Simulation summary

rhombohedral Na₂LiAg₃C₆ [R32]; PET-OMat-S+D3(BJ) (machine-learned potential); enthalpy of formation 0.47 eV/atom
rhombohedral RbRhS₂ [R3̄m]; r2SCAN (remark: doubtful: two programs disagree under PBEsol); enthalpy of formation -0.91 eV/atom
tetragonal Ta₃Nb₂ [I4/mmm]; LDA (remark: doubtful: it includes the strain energy of another functional's geometry); enthalpy of formation 0.03 eV/atom
tetragonal CsAgCl₂; r2SCAN; enthalpy of formation -1.46 eV/atom
tetragonal Ca₂SrHf₂O₇ [I4/mmm]; rev-vdW-DF2 (remark: doubtful: it includes the strain energy of another functional's geometry); enthalpy of formation -3.48 eV/atom
tetragonal CuAu₂AsSe₄ [I4̄2m]; r2SCAN+SOC; enthalpy of formation 0.01 eV/atom
rhombohedral SrZnC₂O₆ [R3̄]; BLYP; enthalpy of formation -1.90 eV/atom
Ga5N4Sb [R3m]; r2SCAN+SOC; enthalpy of formation -0.40 eV/atom